Calculated properties

Mn3ZnC (space group Pm-3m, no. 221), neutral C vacancy defect, C-rich; r²SCAN; E<sub>f</sub> 1.0 eV
V2CP MAX phase (space group P63/mmc), neutral P vacancy, P-rich; r²SCAN; E<sub>f</sub> 1.8 eV
AgInMg<sub>2</sub>Se<sub>4</sub> (space group I-42m), neutral vacancy on the Se sublattice, Se-rich growth conditions; r²SCAN+rVV10; E<sub>f</sub> 2.9 eV
scheelite-type CaMoO4 (space group I41/a), neutral O vacancy, O-rich; r²SCAN; E<sub>f</sub> 5.4 eV
CsRh5S8 (space group C2/m), neutral S vacancy, site 4i at 0.08 0 0.63, S-rich; r²SCAN; E<sub>f</sub> 2.1 eV
BiO<sub>19</sub>Ta<sub>7</sub> (space group P-6c2), neutral vacancy on the O sublattice, 4h site at (1/3, 2/3, 0.17), O-rich conditions; r²SCAN; E<sub>f</sub> 4.7 eV
Sc2In (space group P63/mmc), neutral In vacancy, In-rich; r²SCAN; E<sub>f</sub> 2.6 eV
double perovskite InO<sub>6</sub>Sr<sub>2</sub>Ta, neutral vacancy on the In sublattice, In-rich growth conditions; r²SCAN; E<sub>f</sub> 8.5 eV
Ni3Sn-type Pt<sub>3</sub>U, neutral vacancy on the Pt sublattice, Pt-rich growth conditions; r²SCAN; E<sub>f</sub> 1.4 eV
magnetoplumbite-type Al<sub>12</sub>O<sub>19</sub>Sr, neutral vacancy on the Al sublattice, aluminum-rich environment, crystallographic site 12k at (x, y, z) = (0.17, 0.34, 0.11); r²SCAN; E<sub>f</sub> 11.5 eV
half-Heusler InLiSn, neutral vacancy on the Li sublattice, Li-rich growth conditions; r²SCAN; E<sub>f</sub> 0.5 eV
Ba<sub>8</sub>HfO<sub>24</sub>Ti<sub>7</sub> (space group I4mm), neutral vacancy on the Ba sublattice, Wyckoff 8c, x = 0.25, y = 0.25, z = 0.25, barium-rich; r²SCAN; E<sub>f</sub> 9.2 eV
B<sub>25</sub>Mg<sub>2</sub> (space group P-4n2), neutral vacancy on the Mg sublattice, Wyckoff 2c, x = 0, y = 0.5, z = 0.25, magnesium-rich; r²SCAN; E<sub>f</sub> 2.1 eV
LiNb<sub>3</sub>O<sub>8</sub> (space group P2<sub>1</sub>/c), neutral vacancy on the Nb sublattice, 4e (0.25, 0.75, 0.43), Nb-rich environment; r²SCAN; E<sub>f</sub> 13.4 eV
GePdSc (space group P-62m), neutral vacancy on the Sc sublattice, Sc-rich growth conditions; r²SCAN; E<sub>f</sub> 3.4 eV
AgCo<sub>2</sub>Mg<sub>2</sub>Zn<sub>5</sub> (space group P4/mbm), neutral vacancy on the Mg sublattice, Mg-rich growth conditions; r²SCAN; E<sub>f</sub> 1.5 eV
LaRh<sub>3</sub>Si<sub>2</sub> (space group Imma), neutral vacancy on the La sublattice, La-rich growth conditions; r²SCAN; E<sub>f</sub> 3.8 eV
Ca<sub>3</sub>Fe<sub>2</sub>O<sub>7</sub> (space group Cmc2<sub>1</sub>), neutral vacancy on the O sublattice, 4a site (0, 0.31, 0.54), O-rich conditions; r²SCAN+U; E<sub>f</sub> 0.7 eV
Mo<sub>3</sub>S<sub>8</sub>W (space group P-6m2), neutral vacancy on the W sublattice, W-rich growth conditions; r²SCAN+rVV10; E<sub>f</sub> 6.8 eV
CdSe<sub>2</sub>Zn (space group R3m), neutral vacancy on the Se sublattice, 3a site (0, 0, 0.62), Se-rich conditions; r²SCAN+rVV10; E<sub>f</sub> 2.2 eV
In3GaO6 (space group Ia-3), neutral In vacancy, In-rich; r²SCAN; E<sub>f</sub> 8.2 eV
LaNiP (space group P6<sub>3</sub>/mmc), neutral vacancy on the P sublattice, P-rich growth conditions; r²SCAN; E<sub>f</sub> 4.5 eV
Rh<sub>6</sub>SbSn<sub>3</sub>Sr (space group P-6m2), neutral vacancy on the Sr sublattice, Sr-rich growth conditions; r²SCAN; E<sub>f</sub> 3.2 eV
Ag<sub>4</sub>P<sub>2</sub>S<sub>7</sub> (space group C2/c), neutral vacancy on the Ag sublattice, 8f (0.04, 0.22, 0.05), under silver-rich growth conditions; r²SCAN; E<sub>f</sub> 0.9 eV